First-principles data

Compound & Space group & System & Theory & Remark & Harmonic wavenumber [cm-1] \\
\hline
alpha-quartz SiO$_{2}$ & P3$_{2}$21, no. 154 & Al-Zr pair (AlSi–ZrSi), charge 0, C1 symmetry, local vibrational mode: the only one, mostly of atoms other than the defect's Al, in a phonon gap & RPBE at r2SCAN's lattice & its lab check passed, but had no case like this & 967 \\